Crystal & Symmetry & System & Method & ΔE$_f$ [eV atom⁻¹] & measured \\
\hline
Mg$_2$ZnF$_6$ & No. 136 & - & DFT (PBE) & -3.11 & - \\
La2PtSi3 & Fddd & - & DFT (r2SCAN) & -1.10 & - \\
Be3P2 & P42/nmc & - & HSEsol & -0.33 & - \\
RbCoO$_2$ & No. 14 & - & r2SCAN+U & -1.39 & - \\
calcium tungstate & No. 216 & - & hybrid DFT (HSE06) & -2.58 & CaWO4 (scheelite, I41/a): formation enthalpy -1645.2 kJ/mol, or -2.8419 eV/atom (298.15 K) \\
AgCoF3 & R-3 & - & r2SCAN+U & -1.85 & - \\
K$_2$OsO$_2$(OH)$_4$ & No. 107 & - & r2SCAN+rVV10 & -1.26 & - \\
MnGe$_2$F$_6$ & No. 72 & - & r2SCAN+U & -2.44 & - \\
Cs2TlBiAs2 & Cmcm & - & r2SCAN+rVV10 & -0.38 & - \\
MnOs$_2$O$_6$ & No. 150 & - & DFT (r2SCAN) & -1.35 & - \\
SrPb$_3$Se$_4$ & No. 221 & - & r2SCAN+rVV10 & -1.10 & - \\
AlSb$_2$S$_2$Br$_5$ & No. 2 & - & r2SCAN+D4 & -0.77 & - \\
Lu2O3 & Pbcn & - & DFT (PBE) & -3.45 & Lu2O3 (Ia-3): formation enthalpy -452.8 kcal/mol (298 K, combustion calorimetry) \\
RbCaAs & No. 194 & - & DFT (r2SCAN) & -0.83 & - \\
CuAuF6 & R-3 & - & DFT (r2SCAN) & -1.37 & - \\
Hf$_5$MnTe$_2$ & No. 140 & - & r2SCAN+rVV10 & -0.43 & - \\
LiGdTi$_2$O$_6$ & No. 31 & - & r2SCAN+U & -3.31 & - \\
BaBiCuS$_3$ & No. 129 & - & DFT (r2SCAN) & -1.03 & - \\
ThFeP$_2$ & No. 66 & spin polarisation off & DFT (r2SCAN) & -0.88 & - \\
Lu$_2$ZnHfO$_6$ & No. 14 & - & r2SCANh & -3.35 & - \\
AuVS$_2$ & No. 166 & - & DFT (r2SCAN) & -0.82 & - \\
copper(III) fluoride & No. 191 & - & DFT (r2SCAN) & -1.62 & - \\
CsAuSe3 & C2/c & - & DFT (PBE) & -0.51 & - \\
FeTeI & No. 31 & - & r2SCAN+rVV10 & -0.10 & - \\